Simulation summary

With Stillinger-Weber (force field), we obtain for ordered Hg0.75Cd0.25Te (space group Pc) an isotropic shear modulus μ (Hill approximation) of 15.70 GPa, a polycrystalline Young's modulus (Hill) of 41.92 GPa, a highest Γ-point phonon frequency of the simulation cell of 191.8 cm^-1, a ν_VRH of 0.335, a longitudinal acoustic velocity (polycrystalline average) of 2.900 km/s and a vt (polycrystal) of 1.444 km/s.

With GFN1-xTB (tight binding), we obtain for Ti7C2N5 (space group C2/m) an isotropic shear modulus μ (Hill approximation) of 114.0 GPa, a polycrystalline Young's modulus (Hill) of 295.8 GPa and a ν_VRH of 0.298.

Calculations on WPt2Ni (space group I4/mmm) with MACE-MPA-0 (machine-learned potential) yield an isotropic shear modulus μ (Hill approximation) of 116.2 GPa, a polycrystalline Young's modulus (Hill) of 308.9 GPa, a second-order elastic constant C11 of 406.8 GPa, a second-order elastic constant C12 of 260.5 GPa, a second-order elastic constant C13 of 230.8 GPa and a second-order elastic constant C33 of 456.4 GPa.

With MACE-MPA-0 (machine-learned potential), we obtain for RuIr2Co9 (space group P-6m2) an isotropic shear modulus μ (Hill approximation) of 114.4 GPa, a polycrystalline Young's modulus (Hill) of 294.7 GPa, a second-order elastic constant C11 of 423.6 GPa, a second-order elastic constant C12 of 170.4 GPa, a second-order elastic constant C13 of 120.9 GPa and a second-order elastic constant C33 of 414.9 GPa.

With rVV10, we obtain for PtTeSe3S (space group P1) an isotropic shear modulus μ (Hill approximation) of 14.45 GPa, a polycrystalline Young's modulus (Hill) of 38.38 GPa, a highest Γ-point phonon frequency of the simulation cell of 254.7 cm^-1, an energy relative to the composition-weighted average of PtTeSe4 and PtTeS4 in their C2/m forms of 1.814 meV per atom and a ν_VRH of 0.328.

With rVV10, we obtain for AsNF2 (space group Cmc21) an isotropic shear modulus μ (Hill approximation) of 6.13 GPa, a polycrystalline Young's modulus (Hill) of 16.41 GPa and a ν_VRH of 0.339.

Calculations on ordered SrNi2Ge0.5Si0.5 (space group P-3m1) with PET-OMat-S (machine-learned potential) yield an isotropic shear modulus μ (Hill approximation) of 31.04 GPa, a polycrystalline Young's modulus (Hill) of 81.77 GPa, a second-order elastic constant C11 of 176.8 GPa, a second-order elastic constant C12 of 82.29 GPa, a second-order elastic constant C13 of 24.22 GPa and a second-order elastic constant C33 of 103.2 GPa.

Calculations on Pb2CdSnTe4 (space group R3m) with MACE-MPA-0 (machine-learned potential) yield an isotropic shear modulus μ (Hill approximation) of 14.40 GPa, a polycrystalline Young's modulus (Hill) of 38.58 GPa, a second-order elastic constant C11 of 56.98 GPa, a second-order elastic constant C12 of 32.51 GPa, a second-order elastic constant C13 of 30.64 GPa and a second-order elastic constant C33 of 59.98 GPa.